Computed values

When HgOsCl₅ [P-1] is calculated with r2SCAN+rVV10, the theoretical band gap including spin-orbit coupling is 0.00 eV.
We ran HSE06 on LaY₄Bi₅ [Immm] and found that its theoretical band gap including spin-orbit coupling is 0.00 eV.
We ran r2SCAN on La₂Au₅Si₃ [Ibam] and found that its theoretical band gap including spin-orbit coupling is 0.00 eV.
When Ti₂TaNb₂B₆ [Cmmm] is calculated with r2SCAN, the theoretical band gap including spin-orbit coupling is 0.00 eV.
When MnRhCuAu [I-4m2] is calculated with r2SCAN, the theoretical band gap including spin-orbit coupling is 0.00 eV.
When Y2ReB6 [Pbam] is calculated with r2SCAN, the theoretical band gap including spin-orbit coupling is 0.00 eV.
We ran r2SCAN on Au₃GeBi [Imma] and found that its theoretical band gap including spin-orbit coupling is 0.00 eV.
When Sc₂SbS [R3m] is calculated with r2SCAN, the theoretical band gap including spin-orbit coupling is 0.00 eV.
When Rb₂Fe₂US₄ [C2/m] is calculated with r2SCAN, the theoretical band gap including spin-orbit coupling is 0.00 eV.
When La₂SbP [P4/mmm] is calculated with HSE06, the theoretical band gap including spin-orbit coupling is 0.00 eV.
When YScTeS [R3m] is calculated with HSE06, the theoretical band gap including spin-orbit coupling is 0.00 eV.
When Si₂Te [Cmcm] is calculated with HSE06, the theoretical band gap including spin-orbit coupling is 0.05 eV.
We ran r2SCAN on Y₂Ru₃PtSi₄ [P-4m2] and found that its theoretical band gap including spin-orbit coupling is 0.00 eV.
We ran r2SCAN+U+rVV10 on PbCu₂MnCl₈ [P-1] and found that its theoretical band gap including spin-orbit coupling is 0.00 eV.
When IrPt₂Ga₈ [C2/m] is calculated with r2SCAN, the theoretical band gap including spin-orbit coupling is 0.00 eV.
We ran HSE06 on La₄SnAs₂S [P2/m] and found that its theoretical band gap including spin-orbit coupling is 0.00 eV.